{"compound": "Ca3Sc2S5", "space_group": "R-3m", "method": "r2SCAN+rVV10", "theoretical density [g/cm³]": 3.01, "energy relative to competing phases [meV per atom]": 30, "cohesion energy [eV per atom]": 5.37, "DOS(E_F) [per eV per atom]": 0.22}
{"compound": "Mg2AsI6Br", "space_group": "C2/m", "method": "r2SCAN with independent particles and HSE06's gap, at 589 nm", "optical birefringence at λ = 589 nm (provided ħω is below the direct bandgap)": 0.225, "real part of the refractive index at 589 nm (provided the direct gap exceeds the photon energy)": 2.37}
{"compound": "NdAsSe", "space_group": "Amm2", "method": "r2SCAN, of the electrons alone, at long wavelengths", "birefringence": 0.581, "optical index n": 3.680}
{"compound": "CuAu-ordered AlGaN2", "space_group": "P-4m2", "system": "temperature: 300", "method": "Boltzmann equation in r2SCAN", "κ_l,avg at T = 300 K (r²SCAN) [W/m·K]": 143.4, "lowest directional κ_L at 300 K (r2SCAN, phonon BTE) [W/m·K]": 115.56, "ratio of maximum to minimum directional lattice thermal conductivity at 300 K from the Boltzmann transport equation with the r2SCAN functional": 1.36, "mean fractional phonon linewidth at T = 300 K from r²SCAN Boltzmann transport calculations [%]": 0.33, "r2SCAN BTE coherent share of κ_lat at 300 K [%]": 0.05}
{"compound": "Mg2GaNbO6", "space_group": "R3", "system": "temperature: 300", "method": "DFT-r2SCAN", "r2SCAN-BTE phonon thermal conductivity at 300 K, maximised over all directions [W/m·K]": 4.75, "lattice contribution to the thermal conductivity at 300 K (directional average, single isotope per element, r2SCAN + BTE) [W/m·K]": 4.64, "proportion of heat-carrying phonon scattering due to four-phonon interactions in an r2SCAN BTE calculation at 300 K [%]": 12.0, "phonon mean-free-path at a normalised accumulated thermal conductivity of 0.5 at 300 K (Peierls–Boltzmann equation, r²SCAN) [nm]": 29.2, "lattice thermal conductivity κ_a at 300 K from r2SCAN BTE calculations [W/m·K]": 4.75, "κ_ph(300 K) parallel to b from the Peierls–Boltzmann equation at the r²SCAN level [W/m·K]": 4.75}
{"compound": "Al9Mg5YC10", "space_group": "Cm", "method": "r2SCANh", "electronic part of the relative permittivity (ε_el)": 7.68, "min ω_opt(Γ) [cm-1]": 105, "maximum zone-center phonon frequency with LO-TO splitting [cm-1]": 831}
{"compound": "Ta7Ca6N14", "space_group": "R-3", "system": "wavelength: 555, thickness: 200", "method": "DFT-PBEsol", "a* (+ red, − green)": -8, "CIE 1976 colour parameter b*": -7, "CIELAB chroma": 11, "α_sol (flat surface) [%]": 57, "visible light transmittance of a film 200 nm thick [%]": 3, "bandwidth of hyperbolic dispersion [eV]": 0.23}
{"compound": "MgSiAs2", "space_group": "Pna2_1", "method": "DFT-r2SCAN", "atomic volume [Å3/atom]": 23.5}
{"compound": "WV2C3", "space_group": "P6_3/mmc", "method": "DFT-PBEsol", "theoretical density [g/cm³]": 9.51, "energy relative to competing phases [meV per atom]": 40, "DOS(E_F) [per eV per atom]": 0.24}
{"compound": "As4S3", "space_group": "R3m", "method": "r2SCAN+rVV10", "modulus of elasticity in shear [GPa]": 9, "elastic modulus (E) [GPa]": 21}
{"compound": "Mg2NTe", "space_group": "P6_3/mmc", "method": "r2SCAN, from the Fermi surface", "mean plasma energy ħω_p [eV]": 5.64}
{"compound": "SF7B", "space_group": "P23", "method": "HSE06+D3", "ΔH_f [eV per atom]": -2.30, "experiment": "SF7B (phase not stated): formation enthalpy -2.332 eV/atom (298 K)"}